DFT results

When Ta3NbC4 in P4/mmm is calculated with DFT-PBEsol, the resistivity ρ at 300 K is 17 μΩ·cm.
When tetragonal ordered Ti₀.₅Hf₀.₅C in I4₁/amd (using the TiTaC₂ cell parameters) is calculated with DFT-PBEsol, the resistivity ρ at 300 K is 13 μΩ·cm.